Simulation summary

We ran PBEsol on Pt2BaAs2 [I4/mmm] and found that its formation energy is -0.76 eV per atom.
When GaAuLaCa [F-43m] is calculated with r2SCAN, the formation energy is -0.72 eV per atom.
When Hf3SSe5 [P31m] is calculated with LDA (remark: doubtful: it includes the strain energy of another functional's geometry), the formation energy is -1.40 eV per atom.
When Nb3Te2 [I4/mmm] is calculated with LDA (remark: doubtful: it includes the strain energy of another functional's geometry), the formation energy is -0.34 eV per atom.
We ran PBEsol on MnRhPtAu [Pmmm] and found that its formation energy is -0.10 eV per atom.
We ran HSE06+D3(BJ) on TiHf2Se4Te2 [P3m1] (remark: doubtful: it includes the strain energy of another functional's geometry) and found that its formation energy is -1.25 eV per atom.
When Al3Cu2Mg [P4/mmm] is calculated with PBEsol, the formation energy is -0.12 eV per atom.
We ran LDA on ZrSi2Ge [I4/mmm] and found that its formation energy is -0.28 eV per atom.
We ran MACE-MPA-0 (machine-learned potential) on Cd2WMoN4 [P-6m2] and found that its formation energy is -0.01 eV per atom.
We ran LDA on TaW2CN2 [Cm] and found that its formation energy is -1.00 eV per atom.
We ran PBEsol on Ag3Pt2 [Immm] and found that its formation energy is 0.04 eV per atom.
We ran PET-OMAD-S+D3(BJ) (machine-learned potential) on Al4GaP5 [I-4m2] and found that its formation energy is -0.48 eV per atom.
When Ag5H4F [R-3m] is calculated with PBEsol, the formation energy is 0.00 eV per atom.
When WVSe2Te2 [P3m1] is calculated with r²SCAN+rVV10, the formation energy is -0.47 eV per atom.
When InLuLiCa [F-43m] is calculated with PBEsol, the formation energy is -0.25 eV per atom.
When NiCoGeSi3 [R3m] is calculated with vdW-DF2, the formation energy is -0.04 eV per atom.
When Ag2SrBaS2Se [Cm] is calculated with BLYP (remark: doubtful: it includes the strain energy of another functional's geometry), the formation energy is -1.28 eV per atom.
When Sn2Ru [I4/mcm] is calculated with HSE06 (remark: doubtful: it includes the strain energy of another functional's geometry), the formation energy is -0.20 eV per atom.
We ran HSE06 on MgLu2 [P6_3/mmc] and found that its formation energy is 0.00 eV per atom.
When AgAu2Cu5 [Cmmm] is calculated with MS1, the formation energy is -0.04 eV per atom.
When TaSi [I41md] is calculated with LDA, the formation energy is -0.17 eV per atom.
When inverse perovskite InTi3N is calculated with PBEsol, the formation energy is -1.00 eV per atom.
When HgCdZn2Te4 [P-4m2] is calculated with PBEsol, the formation energy is -0.32 eV per atom.
When NaSbS2 [C2/c] is calculated with PET-MAD-S 1.6 (machine-learned potential), the formation energy is -0.84 eV per atom.